{"compound": "VSiGe", "space_group": "No. 153", "method": "SCAN", "remark": "doubtful: it includes the strain energy of another functional's geometry", "formation energy per atom [eV per atom]": -0.30}
{"compound": "Ca3Ag2Zn", "space_group": "No. 65", "method": "rev-vdW-DF2", "remark": "doubtful: it includes the strain energy of another functional's geometry", "formation energy per atom [eV per atom]": -0.30}
{"compound": "Ba3SrSn2O8", "space_group": "No. 8", "method": "DFT (r2SCAN)", "formation energy per atom [eV per atom]": -2.65}
{"compound": "Rb2SrCr2O8", "space_group": "No. 166", "method": "DFT-PBEsol", "formation energy per atom [eV per atom]": -2.24}
{"compound": "CdHg6SeS6", "space_group": "No. 44", "method": "r2SCAN-L", "remark": "doubtful: it includes the strain energy of another functional's geometry", "formation energy per atom [eV per atom]": -0.24}
{"compound": "ordered InSe0.75S0.25", "space_group": "No. 6", "method": "r2SCAN+rVV10", "remark": "doubtful: it includes the strain energy of another functional's geometry", "formation energy per atom [eV per atom]": -0.67}
{"compound": "Sr4Ni2AgAuAl8", "space_group": "Cm", "method": "MS1", "remark": "doubtful: it includes the strain energy of another functional's geometry", "formation energy per atom [eV per atom]": -0.43}
{"compound": "CaSn2Te3", "space_group": "No. 164", "method": "r2SCAN+SOC", "remark": "doubtful: it includes the strain energy of another functional's geometry", "formation energy per atom [eV per atom]": -0.77}
{"compound": "GaAl4P4As", "space_group": "No. 44", "method": "SevenNet-0 (machine-learned potential)", "formation energy per atom [eV per atom]": -0.59}
{"compound": "ordered Hf2Sb0.5As0.5", "space_group": "No. 63", "method": "DFT (r2SCAN)", "formation energy per atom [eV per atom]": -0.60}
{"compound": "Al2Ga2PAs2Sb", "space_group": "No. 1", "method": "DFT (r2SCAN)", "formation energy per atom [eV per atom]": -0.46}
{"compound": "Sn2BiSb3Te8", "space_group": "No. 160", "method": "rVV10", "formation energy per atom [eV per atom]": -0.19}
{"compound": "monoclinic AlNbO4", "method": "WC", "remark": "doubtful: it includes the strain energy of another functional's geometry", "formation energy per atom [eV per atom]": -2.92}
{"compound": "AgRh3Ni3Pt2", "space_group": "No. 8", "method": "hybrid DFT (HSE06)", "formation energy per atom [eV per atom]": -0.07}
{"compound": "Ga4NbVP2O16", "space_group": "No. 82", "method": "hybrid DFT (HSE06)", "formation energy per atom [eV per atom]": -2.32}
{"compound": "MgPt4Zn2Ge", "space_group": "P4/mmm", "method": "SCAN+rVV10", "remark": "doubtful: it includes the strain energy of another functional's geometry", "formation energy per atom [eV per atom]": -0.66}